a Si dangling bond (backed by two C and one N) near the interface of nitrided SiO2 on 4H-SiC(11-20), 0.6 Å into the 4H-SiC from interface 1, total charge 0, reaction: Si• + NH3 → Si-NH2 + H; r²SCAN (remark: one path at one site in one model; the bonds that change differ from those named; not checked against measurements); energy of the initial state with respect to the neutral dangling bond plus free NH3: -0.63 eV; TS energy referenced to the separated reactants, neutral dangling bond and gas-phase NH3: 0.61 eV; final-state energy relative to the isolated neutral dangling bond and gas-phase NH3: 0.36 eV
dangling bond on a silicon atom with two Si and one O nearest neighbors, in the vicinity of the SiO2/Si(001) interface, 1.2 Å into the Si from interface 1, total charge 0, reaction: Si• + NH3 → Si-NH2 + H; r²SCAN (remark: one path at one site in one model; the released atom ends up bonded, not free; an end point may not be fully relaxed; not checked against measurements); energy of the initial state with respect to the neutral dangling bond plus free NH3: -0.07 eV